Calculated properties

r2SCAN+U+rVV10 run on MoCoTeO₆ (#18) finished: energy of formation = -1.55 eV per atom
r2SCAN+rVV10 run on TlRh (#221) finished: energy of formation = 0.06 eV per atom
r2SCAN+rVV10 run on AlZnGe₂Te₅ (#156) finished: energy of formation = -0.21 eV per atom
r2SCAN+rVV10 run on C₈O₁₅S (#146) finished: energy of formation = -1.26 eV per atom
DFT-r2SCAN run on Al₂₂Ca₃N₂₄ (#164) finished: energy of formation = -1.45 eV per atom
DFT-r2SCAN run on Zr₂Si₂SbTe (#129) finished: energy of formation = -0.73 eV per atom
DFT (LDA) run on Zr₃LuN₄ (#221) finished: energy of formation = -2.16 eV per atom
r2SCAN+rVV10 run on KPb5GaO12 (C2/m) finished: energy of formation = -1.22 eV per atom
r2SCAN+rVV10 run on Ir₆Ru₄Sb₁₁Te₉ (#1) finished: energy of formation = -0.41 eV per atom
DFT-r2SCAN run on WAl₂O₆ (#162) finished: energy of formation = -2.85 eV per atom
DFT-r2SCAN run on Pd₁₀Ni₈Ti₄ScLu (#99) finished: energy of formation = -0.60 eV per atom
DFT-HSE06 run on Y2CoMnO6 (P21/c) finished: energy of formation = -2.66 eV per atom